DFT results

Cr2TaC2 (R-3m) | MACE-MPA-0 (machine-learned potential) (remark: without LO-TO splitting) | top optical phonon: 616 cm-1
HfPtIn5 (P4/mmm) | DFT-PBEsol (remark: without LO-TO splitting) | top optical phonon: 172 cm-1
Sn2Pt5Sc (I4/mmm) | PET-OMAD-S (machine-learned potential) (remark: without LO-TO splitting) | top optical phonon: 236 cm-1
Pb2CN2Cl2 (C2/m) | DFT-PBEsol (remark: without LO-TO splitting) | top optical phonon: 1985 cm-1
MgK2Rb2P2 (R-3m) | PET-OMat-S (machine-learned potential) (remark: without LO-TO splitting) | top optical phonon: 458 cm-1
Ta2Hf2C3 (C2/m) | MACE-MPA-0 (machine-learned potential) (remark: without LO-TO splitting) | top optical phonon: 653 cm-1
Ga4Mo3 (Immm) | PET-OMat-S (machine-learned potential) (remark: without LO-TO splitting) | top optical phonon: 253 cm-1
Al5Co6Nb (Cmmm) | SevenNet-l3i5 (machine-learned potential) (remark: without LO-TO splitting) | top optical phonon: 341 cm-1